Calculated properties

melt-quenched amorphous InGaZnO4 (quench rate 3 K/ps), Ga atom (with a share of the trapped electrons; neighbours O at 1.85, 1.89 and 1.91 Å; nearest metal Ga at 2.57 Å; 1.72 Å from the defect) at an O vacancy (charge 0; the missing O was bonded to 1 In and 2 Ga; nearest metals Ga at 1.5 Å, Ga at 1.7 Å, In at 2.4 Å, In at 3.2 Å and Ga at 3.6 Å) / HSE06 ΔSCF on r2SCAN geometries (remark: not checked against measurements; a learned potential made the glass) / Ga 2p XPS binding energy shift vs. the mean over Ga atoms in the defect-free film: -0.21 eV
amorphous-phase Ga2O3, Ga atom (with a share of the trapped electrons; neighbours O at 1.90, 1.96 and 1.99 Å; nearest metal Ga at 2.49 Å; 1.62 Å from the defect) at an O vacancy (charge 0; the missing O was bonded to 3 Ga; nearest metals Ga at 1.6 Å, Ga at 1.6 Å, Ga at 3.0 Å, Ga at 3.1 Å and Ga at 3.8 Å) / HSE06 ΔSCF on r2SCAN geometries (remark: not checked against measurements; a learned potential made the glass) / Ga 2p XPS binding energy shift vs. the mean over Ga atoms in the defect-free film: -0.10 eV